{"formula": "orthorhombic Ca₂PtPd₃Ga₄", "sg": "#21", "case": "Si-on-Ga substitution (site 2 of 3), 1 of 12 replaced", "xc": "HSE06 hybrid DFT", "substitutional energy [eV]": 0.2}
{"formula": "TaNiTe2", "sg": "Pmna", "case": "neutral Ni interstitial, 32-atom cell", "xc": "rVV10", "mean density of states in a window of roughly ±0.4 eV centred on EF [states/eV per atom]": 0.508}
{"formula": "monoclinic La₄Co₂Sn₅", "sg": "#12", "xc": "r2SCAN meta-GGA", "atomic volume [A^3/atom]": 26}
{"formula": "monoclinic Ag₂CdGeTe₂S₂", "sg": "#5", "xc": "HSE06 hybrid DFT", "remark": "doubtful: the cell and its end members may not have kept one structure", "enthalpy of mixing ΔH_mix from the I4̄ end members Ag₂CdGeTe₄ and Ag₂CdGeS₄ [meV/atom]": 32.13}